crystal & symmetry & case & method & remark & γ_surf [J m⁻²] \\
\hline
PdAu2 intermetallic & R-3m, No. 166 & (11-20) slab, 7.1 Å thick & EAM (force field) & - & 1.3 \\
SrPtIn intermetallic & P-62m, No. 189 & (10-10) slab, 19.7 Å thick & SOGGA & doubtful: it includes the strain energy of another functional's geometry & 0.9 \\